In₂GaAs₃ (Cmc2₁, orthorhombic); r2SCAN+D3(BJ); atomic volume: 26.1 Å^3/atom